| formula | symmetry | case | theory | remark | result |
|---|---|---|---|---|---|
| ZnLa2O4 | Cmce | (001) slab | r²SCAN | perhaps lowered by a distortion | specific surface energy 0.9 J/m² |
| Nb3TiC4 | Cmmm | dilute limit of Cl doping | r²SCAN | - | heat of solution of chlorine on the carbon sublattice 1.18 eV; solution energy of Cl on the C site at saturation 3.10 eV; ΔV per Cl-for-C substitution 11.6 Å^3 |
| ordered Cd0.75Zn0.25Te | I-42m | point defect Cu_Zn | r2SCAN+rVV10, against HSE06's band edges | - | acceptor CTL w.r.t. VBM 0.51 eV; deepest defect energy level (above the VBM or below the CBM, whichever is closer) 0.51 eV |
| Ru2BiBa3O9 | C2/c | (021) slab | r²SCAN | may be polar | specific surface energy 0.8 J/m² |